V<sub>2</sub>AlC MAX phase [P6<sub>3</sub>/mmc]
functional: PBEsol
near-Fermi-level density of states (DOS, window half-width ≈ 0.4 eV): 0.547 states/eV per atom

trigonal cadmium mercury sulfide Cd<sub>2</sub>HgS<sub>3</sub> [P3m1], point defect V<sub>Cd</sub><sup>0</sup> (site 1 of 4), cell size N<sub>atoms</sub> = 36
functional: PBE
remark: doubtful
total spin magnetic moment of the cell: 0.475 μ_B
maximum spin magnetic moment on a single atom: 0.136 μ_B

rhombohedral ZnSnPAs(11-20) surface [R3m], d<sub>slab</sub> = 4.1 Å
functional: PBEsol
calculated VBM–CBM gap: 1.11 eV

monoclinic niobium tungsten vanadium oxide Nb<sub>2</sub>WVO<sub>8</sub> [P2/m]
functional: r²SCAN
net magnetization: 0.22 μB/atom

cubic SrHg intermetallic [Pm-3m], (110)-oriented surface, d<sub>slab</sub> = 11.4 Å
functional: PBE
surface energy per unit area: 0.50 J/m²

monoclinic cesium sulfide Cs<sub>2</sub>S<sub>3</sub> [Cc], point defect P<sub>S</sub> (4-fold site), 1 out of 18
functional: PET-OMat-S (machine-learned potential)
substitution energy E<sub>sub</sub>: 0.04 eV

CuAg2TaSe4 [P-42m]
functional: PBE
remark: doubtful: it includes the strain energy of another functional's geometry
formation enthalpy: -0.46 eV/atom

Nb2WCN2 [P3m1], neutral Nb vacancy (next to 3 C and 3 N), 24-atom cell, from the pure elements
functional: RPBE
remark: doubtful: it includes the strain energy of another functional's geometry
ΔE<sub>f</sub>: 3.87 eV

monoclinic W<sub>5</sub>Mo<sub>2</sub> intermetallic [C2/m]
functional: EAM (force field)
remark: without LO-TO splitting
top zone-centre optical mode: 256 cm⁻¹

trigonal copper indium gallium oxide Cu<sub>2</sub>InGaO<sub>4</sub> [P-3m1], point defect Hg<sub>Ga</sub>, 1 out of 4
functional: PBE
remark: doubtful: it includes the strain energy of another functional's geometry
substitution energy E<sub>sub</sub>: 4.12 eV

monoclinic tantalum niobium phosphide TaNb<sub>3</sub>P<sub>4</sub> [C2]
functional: r²SCAN
length of lattice vector a: 4.715 Å
cell parameter along the b axis: 11.42 Å
c-axis lattice parameter: 4.717 Å

cubic NiCu intermetallic [Pm-3m], (110)-oriented surface, d<sub>slab</sub> = 7.9 Å
functional: PBEsol
near-Fermi-level density of states (DOS, window half-width ≈ 0.2 eV): 1.375 states/eV per atom
near-E<sub>F</sub> spin polarization: -58.75 %
maximum spin magnetic moment on a single atom: 0.332 μ_B